Compound	Case	Functional	Remark	Vertical photoionization energy (electron release from charge -4) [eV]
monoclinic HfO<sub>2</sub>	gold-for-hafnium substitution, total magnetic moment 0 μB for q = -3 and 1 μB for q = -4	DD-r2SCAN	it has rearranged away from the named sites; one charge is never the lowest (negative U); such values missed their lab check	2.68